{"compound": "hydroxylated α-cristobalite SiO₂(101) (single silanols, 4.9 OH/nm²)", "system": "band of the Si-O stretch of OH bonded to Hf and Si (one mode per cell) at the reacting site after the step O-H* + HfCl4 → O-HfCl3* + HCl, 1.6 nm² cell", "method": "rev-vdW-DF2", "remark": "such values missed their lab check in r2SCAN+rVV10; the product may have lower forms; less sure, as it couples to atoms that were held", "harmonic wavenumber [cm-1]": 799}
{"compound": "pristine Mo(110) slab", "system": "band of the bend of CH bonded to two C and Ru (the 2nd highest in wavenumber of 6 such; one mode per cell) at the reacting site after the step RuCp2 → Ru(C5H5)* + C5H5*, 1.1 nm² cell", "method": "rev-vdW-DF2", "remark": "such values missed their lab check in r2SCAN+rVV10; the product may have lower forms", "harmonic wavenumber [cm-1]": 1242}
{"compound": "zinc-blende aluminium arsenide", "space_group": "F4̄3m", "system": "As vacancy defect paired with a H interstitial defect, charge +2, C3v symmetry, local vibrational mode: the 2nd highest of 3, a bend or wag of H across its bond to Al, 2-fold degenerate", "method": "HSE06 at r²SCAN's lattice", "harmonic wavenumber (64-site cell, one k-point) [cm-1]": 549}
{"compound": "4H-carborundum", "system": "substitutional S impurity at the Si site, 4H polytype, charge 0, Cs symmetry, local vibrational mode: the 3rd highest of 4 found about its light atoms, mostly of atoms other than the defect's S, in a phonon gap", "method": "PBEsol at r²SCAN's lattice", "remark": "its lab check passed, but had no case like this", "harmonic wavenumber [cm-1]": 693}